Simulation summary

| compound | symmetry | system | method | result |
|---|---|---|---|---|
| GaAs (gallium(III) arsenide) | - | under uniaxial strain of +3% in the [001] direction | WC | energy relative to the unstrained cell 5.046 meV/atom; uniaxial stress, positive in tension 2.408 GPa |
| orthorhombic AlB2N3 | Imm2, No. 44 | ε_biax = -1% in the (010) plane | r2SCAN | energy relative to the unstrained cell 3.447 meV/atom; mean in-plane stress, positive in tension -7.159 GPa |
| tetragonal BaCa2OP2Sr | I4mm, No. 107 | under uniaxial strain of +1% in the [001] direction | LDA | energy relative to the unstrained cell 0.611 meV/atom; uniaxial stress, positive in tension 0.900 GPa |
| trigonal AsGaInSb | P3m1, No. 156 | +1.5% equibiaxial strain in (11-20), other strain components zero | PET-MAD-S 1.6 (machine-learned potential) | energy relative to the unstrained cell 4.752 meV/atom; mean in-plane stress, positive in tension 1.729 GPa |
| tetragonal NaCdPO4 (sodium cadmium phosphate) | I-4, No. 82 | ε_biax = -3% in the (100) plane | r2SCAN | energy relative to the unstrained cell 6.390 meV/atom; mean in-plane stress, positive in tension -2.280 GPa |
| trigonal C6Si4TaTi | P3m1, No. 156 | ε_biax = -1.2% in the (10-10) plane | N12 | energy relative to the unstrained cell 4.732 meV/atom; mean in-plane stress, positive in tension -5.731 GPa |
| Ga4AlPAs4 | R3m | -1.5% biaxial strain in the (0001) plane | PBEsol | energy relative to the unstrained cell 5.336 meV/atom; mean in-plane stress, positive in tension -2.632 GPa |
| monoclinic I4In2Sr | C2/m, No. 12 | ε_biax = -1.6% in the (010) plane | rev-vdW-DF2 | energy relative to the unstrained cell 1.395 meV/atom; mean in-plane stress, positive in tension -0.332 GPa |
| tetragonal AIS | - | strained +1.5% in shear between [100] and [001] | optB88-vdW | energy relative to the unstrained cell 0.325 meV/atom; shear stress 0.277 GPa |
| rhombohedral BaGeO3 (barium germanate) | R-3, No. 148 | +1% equibiaxial strain in (11-20), other strain components zero | PBEsol | energy relative to the unstrained cell 1.947 meV/atom; mean in-plane stress, positive in tension 2.171 GPa |
| trigonal Ca3Cu2P4Zn2 | P-3m1, No. 164 | under uniaxial strain of -3% in the [0001] direction | r2SCAN | energy relative to the unstrained cell 5.780 meV/atom; uniaxial stress, positive in tension -3.328 GPa |
| orthorhombic Ag2GeHgSe2Te2 | Fmm2, No. 42 | +3% [100] uniaxial strain, lateral dimensions fixed | r2SCAN | energy relative to the unstrained cell 4.544 meV/atom; uniaxial stress, positive in tension 1.553 GPa |
| orthorhombic C4Si3Ti | Amm2, No. 38 | +2% equibiaxial strain in (001), other strain components zero | PBEsol | energy relative to the unstrained cell 12.13 meV/atom; mean in-plane stress, positive in tension 8.588 GPa |
| monoclinic As2Se3 (arsenic selenide) | C2/m, No. 12 | +3% [100] uniaxial strain, lateral dimensions fixed | rVV10 | energy relative to the unstrained cell 2.649 meV/atom; uniaxial stress, positive in tension 1.014 GPa |
| trigonal Al2BP3 | P3m1, No. 156 | -1.5% equibiaxial strain in (0001), other strain components zero | vdW-DF-cx | energy relative to the unstrained cell 5.627 meV/atom; mean in-plane stress, positive in tension -3.469 GPa |
| omega-phase titanium | - | under uniaxial strain of -2.4% in the [1-100] direction | PET-MAD-S 1.6 (machine-learned potential) | energy relative to the unstrained cell 4.376 meV/atom; uniaxial stress, positive in tension -3.436 GPa |
| zincblende cadmium selenide | - | under uniaxial strain of +3% in the [110] direction | r2SCAN | energy relative to the unstrained cell 3.379 meV/atom; uniaxial stress, positive in tension 1.249 GPa |
| Pb4SnSe2Te3 | R3m | -4.5% biaxial strain in the (0001) plane | GFN1-xTB (tight binding) | energy relative to the unstrained cell 26.79 meV/atom; mean in-plane stress, positive in tension -3.336 GPa |
| CaPb2SnTe4 | P2/m | +2.4% uniaxial strain along [001], other dimensions held | PBEsol | energy relative to the unstrained cell 4.237 meV/atom; uniaxial stress, positive in tension 1.698 GPa |
| K2Li2SnTe4 | Fmm2 | +3.6% biaxial strain in the (001) plane | MACE-MPA-0+D3(BJ) (machine-learned potential) | energy relative to the unstrained cell 10.49 meV/atom; mean in-plane stress, positive in tension 1.434 GPa |
| monoclinic Bi2Se3 (bismuth(III) selenide) | P21/m, No. 11 | -4.5% equibiaxial strain in (100), other strain components zero | r2SCAN+SOC | energy relative to the unstrained cell 31.85 meV/atom; mean in-plane stress, positive in tension -3.918 GPa |
| O3-NaCoO2 | R-3m | -2% biaxial strain in the (0001) plane | AM05+U | energy relative to the unstrained cell 9.367 meV/atom; mean in-plane stress, positive in tension -7.976 GPa |
| monoclinic Al2BN3 | Cc, No. 9 | ε_biax = -2% in the (100) plane | r2SCAN | energy relative to the unstrained cell 13.84 meV/atom; mean in-plane stress, positive in tension -13.13 GPa |
| wurtzite magnesium telluride | - | ε_biax = +3% in the (0001) plane | PBEsol+D3(BJ) | energy relative to the unstrained cell 10.18 meV/atom; mean in-plane stress, positive in tension 1.657 GPa |